First-principles data

When the reaction NH2* + aniline → NHPh* + NH3 (surface group's replacement) on amorphous Si3N4 with 4.3 NH2 and 4.3 NH per nm² (1.16 nm² cell) is calculated with rev-vdW-DF2//r²SCAN+rVV10 (remark: not checked against measurements; one patch of a glass that a learned potential made), the reactant adsorption energy (negative if bound) is -0.84 eV and the reaction energy from separated reactants to separated products at the most favorable site found is -0.41 eV.